Calculations on ScSbSTe2 (No. 8) with PET-MAD-S 1.6 (machine-learned potential) yield a lowest optical phonon frequency at Γ (imaginary shown as negative) of -58.80 1/cm.
Calculations on CaIr5 (No. 191) with PET-OMat-S (machine-learned potential) yield an atomic volume of 17.6 Å^3/atom.
Calculations on NbVS2Se2 (No. 164) (ferromagnetic configuration) with rVV10 yield a magnetic moment per atom of 0.13 μB/atom.
Calculations on a free-standing 2D crystal of ZrSnSe4 (biaxially strained in plane by -0.5%) with PET-MAD-S 1.6 (machine-learned potential) yield a ΔE vs. the undeformed cell of 0.502 meV/atom and an avg. in-plane σ2D (tension > 0) of -0.383 N/m.